{"compound": "wurtzite GaN", "space_group": "P63mc", "system": "Li on Ga's site next to P on N's site", "method": "r2SCAN meta-GGA", "remark": "Li_Ga–P_N can rearrange into a lower defect", "complex binding energy for Li(Ga)^- + P(N)^0 -> (Li(Ga)-P(N))^- (isolated defects minus complex) [eV]": 1.03, "complex binding energy for Li(Ga)^2- + P(N)^0 -> (Li(Ga)-P(N))^2- (isolated defects minus complex) [eV]": 0.23}
{"compound": "TiGeO4", "space_group": "I-4m2", "system": "(101) surface, ending in O over Ti, from the bulk band edges", "method": "r2SCAN meta-GGA", "conduction band minimum below the vacuum level [eV]": 4.55}